Task: estimate the GGA-PBEsol result for Hf2Ti2Fe3Ir (P4mm) (2 + 2 superlattice).
Answer: bulk modulus 199 GPa